Computed values

At the PBEsol level, the band of the antisymmetric C-H stretch of CH3 bonded to C (mixed with the antisymmetric C-H stretch of CH3 bonded to N; 3 modes per cell) at the reacting site before the step (O)2Hf(NEtMe)2* + H2O → (O)2Hf(NEtMe)(OH)* + HNEtMe (earlier: Hf(NEtMe)4 binds at O-H and loses NEtMe as HNEtMe, then the grafted group loses NEtMe as HNEtMe to another O-H) on amorphous SiO2 with 4.1 OH/nm² (1.5 nm² cell) (remark: not checked against measurements; one small patch, and a learned potential made the glass; rough, from few k-points) shows an I_IR per cell (in-plane, x + y) of 40 km/mol.